DFT results

With r2SCAN+rVV10, we obtain for t-phase HfO$_2$ (space group P42/nmc) with 6.25 cation% Mg and 12.5 cation% Nb (stress-free, one quasi-random Hf26Nb4Mg2O64 cell) (remark: the tetragonal cell is distorted, and is tetragonal only on average) an ECN of Nb of 5.6, an average bond length of Nb of 1.992 Å, an ECN of Hf of 6.5, an average bond length of Hf of 2.127 Å, an ECN of Mg of 4.9 and an average bond length of Mg of 2.057 Å.